Within hybrid DFT (HSE06), vacant O site near the boundary between non-crystalline Al$_2$O$_3$ and non-crystalline SiO$_2$ (distance to interface 2 = 3.2 Å, in a-Al$_2$O$_3$, Al coordination number 3) (remark: one site in one model; a metastable level; not converged with the cell's size; an unsure charge correction; a lower structure may be missing; this method missed its lab check) is found to have a Fermi level above the amorphous Al$_2$O$_3$ VBM at which charge states +2 and +1 have equal formation energy of 4.16 eV, a conduction band minimum of amorphous Al$_2$O$_3$ minus the (+2/+1) charge transition level of 1.28 eV, a Fermi level above the amorphous SiO$_2$ VBM at which charge states +2 and +1 have equal formation energy of 4.64 eV and a conduction band minimum of amorphous SiO$_2$ minus the (+2/+1) charge transition level of 2.83 eV.